CaSnHf2O6 (P4/mmm) by SevenNet-l3i5 (machine-learned potential) → volume 14.0 Å³ per atom